crystal; space group; case; functional; DOS near E_F (about ±0.2 eV) [states/eV per atom]
Ti6In2O; P-3m1; (10-10) surface, 5.1 Å film; LDA; 1.658